Simulation summary

crystal	symmetry	functional	result
AuSbAs	P213	r2SCAN meta-GGA	average atomic basin volume of gold from Bader analysis 22.4 Å³; average atomic basin volume of antimony from Bader analysis 24.3 Å³; average atomic basin volume of arsenic from Bader analysis 21.7 Å³
Zr3Zn5	Cmmm	r2SCAN meta-GGA	average atomic basin volume of zirconium from Bader analysis 16.0 Å³; average atomic basin volume of zinc from Bader analysis 18.2 Å³
Ta2Mn2Ir2GaAl	P-4m2	r2SCAN meta-GGA	average atomic basin volume of tantalum from Bader analysis 12.6 Å³; average atomic basin volume of manganese from Bader analysis 12.7 Å³; average atomic basin volume of iridium from Bader analysis 22.4 Å³; average atomic basin volume of gallium from Bader analysis 11.7 Å³; average atomic basin volume of aluminum from Bader analysis 5.3 Å³
LaIBr2	Cmcm	r2SCAN+rVV10	average atomic basin volume of lanthanum from Bader analysis 21.4 Å³; average atomic basin volume of iodine from Bader analysis 43.7 Å³; average atomic basin volume of bromine from Bader analysis 32.3 Å³
SrBrCl	P21/m	r2SCAN+rVV10	average atomic basin volume of strontium from Bader analysis 19.1 Å³; average atomic basin volume of bromine from Bader analysis 39.2 Å³; average atomic basin volume of chlorine from Bader analysis 35.4 Å³
Cu4Sr5	P63/mcm	r2SCAN meta-GGA	average atomic basin volume of strontium from Bader analysis 23.7 Å³; average atomic basin volume of copper from Bader analysis 39.9 Å³
GaPdY2	Amm2	r2SCAN meta-GGA	average atomic basin volume of yttrium from Bader analysis 17.1 Å³; average atomic basin volume of palladium from Bader analysis 30.0 Å³; average atomic basin volume of gallium from Bader analysis 28.0 Å³
Rh2Rb5O6	C2/c	r2SCAN meta-GGA	average atomic basin volume of rubidium from Bader analysis 26.7 Å³; average atomic basin volume of rhodium from Bader analysis 18.5 Å³; average atomic basin volume of oxygen from Bader analysis 16.7 Å³
CaAu2Sn	P63/mmc	r2SCAN meta-GGA	average atomic basin volume of calcium from Bader analysis 13.4 Å³; average atomic basin volume of gold from Bader analysis 26.0 Å³; average atomic basin volume of tin from Bader analysis 24.4 Å³
Ni5Co4	I4/mmm	r2SCAN meta-GGA	average atomic basin volume of cobalt from Bader analysis 10.4 Å³; average atomic basin volume of nickel from Bader analysis 10.8 Å³
Sc3Ge2S	Immm	r2SCAN meta-GGA	average atomic basin volume of scandium from Bader analysis 11.4 Å³; average atomic basin volume of germanium from Bader analysis 29.7 Å³; average atomic basin volume of sulfur from Bader analysis 25.7 Å³
C2H6FeO6	P21/c	r2SCAN+U+rVV10	average atomic basin volume of iron from Bader analysis 9.8 Å³; average atomic basin volume of hydrogen from Bader analysis 3.1 Å³; average atomic basin volume of carbon from Bader analysis 6.2 Å³; average atomic basin volume of oxygen from Bader analysis 16.6 Å³
Ni12Fe3V	P4/mmm	r2SCAN meta-GGA	average atomic basin volume of vanadium from Bader analysis 9.0 Å³; average atomic basin volume of iron from Bader analysis 10.1 Å³; average atomic basin volume of nickel from Bader analysis 11.2 Å³
BaLa2Mn6Si6	I4/mmm	r2SCAN meta-GGA	average atomic basin volume of barium from Bader analysis 25.6 Å³; average atomic basin volume of lanthanum from Bader analysis 21.4 Å³; average atomic basin volume of manganese from Bader analysis 14.5 Å³; average atomic basin volume of silicon from Bader analysis 22.9 Å³
full-Heusler TiFe2Ge	Fm-3m	r2SCAN meta-GGA	average atomic basin volume of iron from Bader analysis 12.2 Å³; average atomic basin volume of titanium from Bader analysis 8.8 Å³; average atomic basin volume of germanium from Bader analysis 13.9 Å³
GdOHSe	P21/m	r2SCAN meta-GGA	average atomic basin volume of gadolinium from Bader analysis 16.3 Å³; average atomic basin volume of oxygen from Bader analysis 14.9 Å³; average atomic basin volume of hydrogen from Bader analysis 2.6 Å³; average atomic basin volume of selenium from Bader analysis 35.7 Å³